| formula | system | theory | remark | result |
|---|---|---|---|---|
| O_i in a melt-quenched a-InGaZnO4 model, dT/dt = -3 K/ps during the quench | charge -1, with O bonded to In at 2.13 Å, In at 2.17 Å, In at 2.34 Å | r²SCAN | a learned potential made the glass | AIM charge q(O) of that atom -0.99 e |
| bare TiSi2 (C54) (001) | reaction [C2H3O2]* + Ru(tmm)(CO)3 → [C2H3O2]Ru(tmm)(CO)2* + CO (Ru(tmm)(CO)3 = tricarbonyl(trimethylenemethane)ruthenium) at a full inhibitor layer of acetic acid (bound by AcOH → C2H3O2* + H*; 3.2 per nm²), 1.57 nm² cell, gas at 10 Pa | transition-state theory on rev-vdW-DF2//r2SCAN+rVV10 | not checked against measurements; the slab has a lower form; with estimated vibrations | log10 of the net turnover frequency in s⁻¹ at 150 °C, neglecting competing reactions -17.3; log10 of the net turnover frequency in s⁻¹ at 250 °C, neglecting competing reactions -14.4; log10 of the net turnover frequency in s⁻¹ at 350 °C, neglecting competing reactions -12.4 |
| Al(C2H5)(acac) adsorbed on Al-terminated θ-CuAl2(001) | acac: acetylacetonate | rev-vdW-DF2 | - | work function change upon adsorption at one adsorbate per 1.83 nm² -0.30 eV; largest harmonic frequency of the adsorbed species 3057 cm-1 |
| non-crystalline In-Ga oxide of metal composition In:Ga = 1:2 | Ga atom (bonded to 4 O; 3.31 Å from the defect) at an O vacancy holding one H (charge -1; as H on metal; the missing O was bonded to 4 Ga; nearest metals Ga at 1.7 Å, Ga at 2.0 Å, Ga at 2.2 Å, Ga at 2.2 Å and Ga at 3.3 Å) | HSE06 on r2SCAN geometries | such values missed their lab check; a learned potential made the glass; it may ionize in a larger cell; metals trap two of the electrons, and in HSE06 such forms are almost never as stable as charge +1 | ⁷¹Ga quadrupolar coupling constant C_Q 7.3 MHz |
| bare α-Al2O3(0001) | Zr atom (bonded to 4 N, and to 3 O of the surface) of intact adsorbed Zr(NEtMe)4, coverage 0.73 per nm² | HSE06 ΔSCF on r2SCAN+rVV10 geometries | its lab check passed, but had no case like this; its calibration, in a metal, may not carry over; less sure for a transition metal in a compound | Zr 3d5/2 BE (vs. E_vac of the adsorbate-free surface, one-point calibration to experiment) 187.01 eV |
| monoclinic (P21/c) HfO2 with Ba on 3.12% of the cation sites and compensating vacancies on 1.56% of the O sites | clamped to the polar phase's (111) plane at +3% biaxial strain, in its own lowest orientation, one quasi-random Hf31BaO63 cell | r2SCAN+rVV10 | not checked against measurements | total energy relative to the ferroelectric orthorhombic (Pca2_1) film -45.7 meV per formula unit |
| wurtzite AlN with Mg on 16.7% of the cation sites and Ti on 16.7% of the cation sites | (0001) film at -1% biaxial strain, one quasi-random Al32Mg8Ti8N48 cell | r²SCAN | not checked against measurements | unit-cell edge length a 3.157 Å; c-axis length 5.059 Å |
| gaseous BF3(SMe2) | name: (dimethyl sulfide)trifluoroboron | binary-encounter-Bethe (BEB) theory on Hartree-Fock orbitals with an ωB97M-V threshold | not checked against measurements | total ionisation cross section σ_ion for 100 eV electrons 12.3 Å²; total ionisation cross section σ_ion for 200 eV electrons 10.5 Å²; total ionisation cross section σ_ion for 500 eV electrons 6.57 Å²; total ionisation cross section σ_ion for 1000 eV electrons 4.09 Å² |
| 4H-CSi | chlorine on the carbon site next to interstitial hydrogen, 4H polytype, charge 0, Cs symmetry, atom: the defect's H, with 1 Si as neighbours | r²SCAN | - | highest local vibrational mode (LVM) frequency with only this atom allowed to move 2212 cm-1; ν̃_E (intermediate-stiffness axis, all other atoms fixed) 1384 cm-1; single-atom vibrational frequency in the softest direction with all other atoms frozen 1378 cm-1 |
| gaseous [Al(NMe2)3]2 | name: tris(dimethylamido)aluminium dimer | binary-encounter-Bethe (BEB) theory on Hartree-Fock orbitals with an ωB97M-V threshold | not checked against measurements | ionization rate constant K_iz for Maxwellian electrons at T_e = 2 eV 1.6e-15 m³/s; ionization rate constant K_iz for Maxwellian electrons at T_e = 3 eV 1.1e-14 m³/s; ionization rate constant K_iz for Maxwellian electrons at T_e = 5 eV 6.4e-14 m³/s; ionization rate constant K_iz for Maxwellian electrons at T_e = 10 eV 3.4e-13 m³/s |
| clean TiN(100) surface | surface Ti atom (bonded to 5 N, and to N of the adsorbate; 0.1 Å below the adsorbate-free surface's top heavy atom) beside intact adsorbed NMe3, coverage 0.86 per nm² | PBEsol ΔSCF on r2SCAN+rVV10 geometries | its lab check passed, but had no case like this | XPS chemical shift of Ti 2p3/2 from the substrate component 0.15 eV |
| a-SiO2 with a surface OH coverage of 4.1 per nm² | Mo(C6H6)2 adsorbed on a full inhibitor layer of (dimethylamino)trimethylsilane (bound by SiMe3(NMe2) + H* → SiC3H9* + C2H7N; 2.8 per nm²), 1.45 nm² cell, gas at 10 Pa | transition-state theory on rev-vdW-DF2//r2SCAN+rVV10 | not checked against measurements; a structure isn't fully relaxed; one patch of a glass that a learned potential made; the slab has a lower form; with estimated vibrations | common logarithm of the fraction of sites occupied by the intact molecule at equilibrium at 250 °C, disregarding reactions -8.4 |